DFT results

V_Si near the interface of a pseudomorphic Si₀.₇₅Ge₀.₂₅ epilayer on Si(001), 2.1 Å into the Si₀.₇₅Ge₀.₂₅ from interface 1, site bonded to 4 Si by HSE (remark: one site in one model; shallow levels aren't counted; a nearby site is lower; a lower state of another sort isn't counted) -> equilibrium charge state with E_F = E_VBM of Si₀.₇₅Ge₀.₂₅ 0.00 e, stable charge state at the CBM of Si₀.₇₅Ge₀.₂₅ -2 e
Si vacancy with added 3 H near the interface of HfO2/SiO2 on Si0.75Ge0.25(001) strained to Si, 3.1 Å below interface 1 on the Si₀.₇₅Ge₀.₂₅ side, top SiO₂/Si₀.₇₅Ge₀.₂₅(001) interface by r²SCAN (remark: one site in one model; shallow levels aren't counted) -> equilibrium charge state with E_F = E_VBM of Si₀.₇₅Ge₀.₂₅ 0.00 e, stable charge state at the CBM of Si₀.₇₅Ge₀.₂₅ -1 e
a Si dangling bond (backed by two Si and one Ge) near the interface of nitrided SiO2 on Si0.75Ge0.25(110) strained to Si, 0.7 Å into the Si0.75Ge0.25 from interface 1 by TASK (remark: one site in one model; shallow levels aren't counted) -> equilibrium charge state with E_F = E_VBM of Si₀.₇₅Ge₀.₂₅ 0.00 e, stable charge state at the CBM of Si₀.₇₅Ge₀.₂₅ -1 e